Task: estimate the DFT-r2SCAN result for the (001) surface plane of NaH (Fm-3m) (14.3-Å-thick slab) (remark: doubtful).
Answer: geometric slab thickness excluding atomic radii 11.93 Å and shortest nearest-neighbor distance 2.360 Å

Q: What does DFT-HSE06 give for a neutral Al-on-In antisite (next to 4 Sb) in In3Al3P2Sb4 (P1) (24-atom cell, from the pure elements) (remark: doubtful: it includes the strain energy of another functional's geometry)?
A: The energy of formation is -0.40 eV.